Simulation summary

With HSE06 on r2SCAN geometries, we obtain for an O atom (bonded to 1 In, 2 Ga and 1 Zn; 3.40 Å from the defect) at an O vacancy holding one H (charge -1; as H on metal; the missing O was bonded to 2 In and 1 Ga; nearest metals In at 1.8 Å, In at 1.8 Å, Ga at 2.1 Å, In at 3.1 Å and Ga at 3.2 Å) in In-Ga-Zn oxide (amorphous, 4:2:3 metal atomic ratio) (remark: such values missed their lab check; a learned potential made the glass; it may ionize in a larger cell; metals trap two of the electrons, and in HSE06 such forms are almost never as stable as charge +1) a ¹⁷O quadrupolar coupling constant C_Q of 2.07 MHz. Calculations on a pair made of interstitial Li and a N substitutional on O (Li_i–N_O) in beta-Ga2O3 (charge +1, spin 1/2, on the O site with 3 Ga at a mean 1.87 Å, about C1 symmetry, nucleus: Ga with 4 O at 1.82 to 1.88 Å, 3.41 Å from the atom with the most spin) with DD-PBE0 on HSE06 geometries (remark: the isotropic part lacks core polarization) yield an A_iso(⁶⁹Ga) of -6.22 MHz and a ⁶⁹Ga anisotropic hyperfine parameter b (A∥ = a + 2b) of 0.38 MHz. With r2SCAN+rVV10, we obtain for Ge(111)-H surface (one H on each top Ge atom) at an adsorbed HCl coverage of 0.8 per nm² (1.25 nm² cell) (remark: a rebuilt layer, which a real surface needn't reach) an average Bader charge on added Cl atoms coordinated to 1 Ge of -0.58 e and a d_Cl-Ge (avg.), added Cl bound to 1 Ge of 2.214 Å. Calculations on an O atom (bonded to C and Hf, and to Mo of the surface; one of 3 alike) of intact adsorbed Hf(OEt)4 on clean Mo(110) (coverage 0.65 per nm²) with r2SCAN on r2SCAN+rVV10 geometries yield a ground-state Bader charge of O of -1.22 e, an atoms-in-molecules (AIM) charge on O with the core vacancy present and its charge counted of -0.76 e, a Bader electron gain ΔN of the adsorbate in response to core ionization (overestimates the transferred charge) of 0.55 and a range of initial-state O 1s core-level shifts among like atoms (max − min) of 0.18 eV. With ωB97M-V/SMD//B3LYP-D4, we obtain for the aqueous cleavage of the Si-O bond of Si-OH at a corner of the cube Si8O12, whose other corners bear H (a cluster model of SiO2) by water (helped by H3PO4) (3 further explicit waters, etchant at 1 mol/L, associative path) (remark: this method missed its lab check) a Gibbs free energy barrier at 25 °C (largest rise from the reactants or any preceding minimum) of 85.8 kJ/mol, a log₁₀(k_TST/s⁻¹) per bond (25 °C, [etchant] = 1 M) of -2.2 and a decimal logarithm of the second-order Eyring rate coefficient per bond in dm³ mol⁻¹ s⁻¹ at 25 °C and infinite dilution of -2.2. Calculations on the dissociation of aqueous [Pb(C6H4O2)(H2O)2] into [Pb(C6H4O2)(OH)]⁻, H⁺ and H2O (ligand, in any protonation state: catecholate) with PBE0-D3(BJ)/SMD//B3LYP-D4 with 12 explicit outer waters (remark: the same calculation in ωB97M-V/SMD missed its lab check; the method's mean absolute error on like measurements is 2.2 log units) yield a pKa value at 25 °C of 9.0. With optB88-vdW//rev-vdW-DF2, we obtain for the reaction Ti(CH3)2Cp2* → Ti(CH3)Cp2* + CH3* on Si/Ti-terminated Ti5Si3(0001) (remark: this method puts whole depositions too far uphill; the program warned about an electronic state; an adsorbate's ring lies on the surface, and has nearly left its metal) a reaction energy E_rxn, non-interacting separate adsorbates of -2.80 eV. With TASK on r2SCAN geometries, we obtain for ZnSe (F-43m) at a substitutional Sb doping level of 6.9×10²⁰ cm⁻³ (Se-site dopant fraction x = 3.12%) (periodic array of neutral dopants, at the undoped r2SCAN lattice, site symmetry -43m, no spin-orbit coupling) (remark: not checked against measurements; another form is close in energy, and other methods may prefer it; its carriers are neither clearly free nor bound; the valence band edge is ill-defined) a theoretical mean energy of the majority-spin in-gap impurity band above the valence band maximum of 0.21 eV, a theoretical offset from the valence band maximum to the bottom of the majority-spin in-gap dopant band of 0.10 eV, a theoretical top of the spin-up (majority) in-gap impurity band, referenced to the valence band top of 0.32 eV, a filling fraction of the dopant-induced majority-spin band in the gap of 100 %, a degree of localisation on Sb of the majority-spin impurity band in the gap of 32 % and a combined contribution of the sites adjacent to the Sb dopant to the spin-majority defect band in the gap of 15 %.